First-principles data

Calculations on Sc3HfCu2 (P4/mmm, No. 123) with HSE06 yield a mean atomic volume of 19.5 A^3/atom.
Calculations on BeZn2CdSe4 (P-42m) (on the lattice of BeZn2CdS4) with PBEsol (remark: without LO-TO splitting) yield a top zone-centre optical mode of 587 cm-1.
With G0W0+BSE, we obtain for RbCsZnO2 (I4mm, No. 107) an E_b (lowest direct exciton) of 1.276 eV and a 589 nm refractive index with excitonic contributions included of 1.747.
Calculations on MgZn5O6 (P-3m1) with r2SCAN+D4 (remark: without LO-TO splitting) yield a top zone-centre optical mode of 623 cm-1.
Calculations on V3C2 (R-3c, No. 167) with r2SCAN yield a density of 5.776 g/cm³, an average nearest-neighbor distance ⟨d_NN⟩ of 1.995 Å, a length of lattice vector a of 5.060 Å, a c-axis length of 13.75 Å and an average nearest-neighbor distance at the 4-coordinate V site of 2.031 Å.
With r2SCAN, we obtain for Ag2Cu3Al2 (C2/m, No. 12) (under uniaxial strain of -3% in the [001] direction) (remark: without LO-TO splitting) a top zone-centre optical mode of 279 cm-1.
Calculations on Cd2Sn2BiAs3 (C2, No. 5) with LDA yield a mean atomic volume of 29.1 A^3/atom.
With HSE06, we obtain for Ba2YZrO6 (C2/m, No. 12) ((001) biaxial strain, ε = +1.2%) a calculated E_gap of 0.00 eV.